First-principles data

At the r2SCAN + Boltzmann transport level, Ta3B4 (Immm) (remark: this method missed its lab check) shows an electron mean free path at 295 K, as ρλ over the phonon-limited resistivity (along a) of 11.6 nm, an electron mean free path at 295 K, as ρλ over the phonon-limited resistivity (along b) of 10.8 nm, an electron mean free path at 295 K, as ρλ over the phonon-limited resistivity (along c) of 11.4 nm, a current-weighted electron mean free path at 295 K (along a) of 12.2 nm, a current-weighted electron mean free path at 295 K (along b) of 11.7 nm and a current-weighted electron mean free path at 295 K (along c) of 12.1 nm.